Calculated properties

r²SCAN+rVV10, for the best-conducting or the mean polarisation run on Cu1 P1 Si1 Zr1 (space group P4/nmm, no. 129) finished: lowest plasmon energy (best-conducting or mean polarization) = 19.00 eV
a learned potential, quasi-harmonic to first order, on a structure that the potential relaxed and DFT didn't run on La4Sn3 (space group I-43d) finished: MLIP-predicted CLTE at T = 300 K, averaged over the three axes = 10.0 10⁻⁶/K, MLIP-predicted mean CLTE, 300 K to 1000 K = 10.1 10⁻⁶/K, thermodynamic Grüneisen parameter at 300 K computed with a machine-learned interatomic potential = 1.32, constant-volume temperature derivative of pressure at 300 K from a machine-learned force field = 1.63 MPa/K, a-axis CTE at 300 K (MLIP) = 10.0 10⁻⁶/K, b-axis CTE at 300 K (ML potential) = 10.0 10⁻⁶/K
r²SCAN+rVV10 run on HfSeS (space group F-43m) finished: me* = 0.33 mₑ
HSE06 run on Al1 H1 O2 (space group Pmn2_1, no. 31) finished: calculated direct band gap = 7.80 eV, density = 3.55 g/cm3; vs experiment: density = 3.533 g/cm³ (δ)
PBEsol run on CsCl-type CaTl (space group Pm-3m, no. 221) finished: density = 7.28 g/cm3, DOS at EF = 0.48 per eV per atom
r²SCAN, of the electrons alone run on Cs6 F1 H1 Te2 (space group Fm-3m, no. 225) finished: real part of the refractive index = 1.953, n_max − n_min = 0.000
r2SCAN run on Al2 As2 Sr1 (space group R-3m, no. 166) finished: calculated E_gap = 0.4 eV
PBEsol, from the optical spectrum run on SrCd2In (space group P4/mmm), wavelength: 532, thickness: 10 finished: plasma frequency of the conduction electrons = 6.51 eV
r²SCAN+rVV10 with independent particles and HSE06's gap, at long wavelengths run on K2ZrS3 (space group Cmc21), gap: HSE06, wavelength: 589, thickness: 500 finished: n(0) (IPA) = 2.10, static birefringence Δn (IPA) = 0.140
r2SCAN run on O4 Sn1 Ti1 (space group I-4m2, no. 119) finished: density = 5.06 g/cm3, cohesion energy = 5.73 eV/atom
r²SCAN, from the optical spectrum run on Hg1 Pb1 Pd1 (space group F-43m, no. 216) finished: plasma frequency of the conduction electrons = 6.99 eV
r²SCAN+rVV10 run on LiLuSn2Se4 (space group Cmmm) finished: cell volume per atom = 25 Å^3/atom
r2SCAN run on L12 ZrAl3 (space group Pm-3m, no. 221) finished: room-temperature resistivity = 10 uOhm cm; vs experiment: ZrAl3 (I4/mmm): resistivity = 17 μΩ cm (293 K)
r²SCAN, quasi-harmonic to first order run on Cd4 La6 Pd13 (space group Im-3m, no. 229) finished: mean linear thermal expansion coefficient at 300 K from r2SCAN = 13.4 10⁻⁶/K, average linear thermal expansion coefficient from 300 to 1000 K calculated with r2SCAN = 13.7 10⁻⁶/K, thermodynamic Gruneisen parameter γth at T = 300 K from the r2SCAN meta-GGA = 2.00, (∂P/∂T)_V at 300 K (r2SCAN) = 3.86 MPa/K
r2SCAN run on ZrAu4 (space group I4/m) finished: density = 16.20 g/cm3, E_hull (compound itself excluded from the hull) = 14 meV/atom, cohesion energy = 4.30 eV/atom, DOS at EF = 0.30 per eV per atom
r2SCAN run on Na4CdO3 (space group Imm2) finished: formation energy per atom = -1.4 eV/atom